Simulation summary

Calculations on 2 ML of pseudomorphic Co on Rh(111) with RPBE (remark: the added element's arrangement is assumed) yield a work function φ of 4.33 eV.
Calculations on the reaction [C5HF6O2]* + MoCl5 → Cl* + [C5HF6O2]MoCl4* at a full inhibitor layer of hexafluoroacetylacetone (enol) (bound by Hhfac + OH* → C5HO2F6* + H2O; 2.7 per nm²) on amorphous Al2O3 with 7.2 OH per nm² (1.11 nm² cell) with HSE06-D3(BJ)//r2SCAN+rVV10 (remark: not checked against measurements; from a constrained structure, not a true saddle; one patch of a glass that a learned potential made; the slab has a lower form) yield a TS energy relative to separated reactants of 3.58 eV and an E_TS − E_IS, with the adsorbed state as initial state (IS) of 4.04 eV.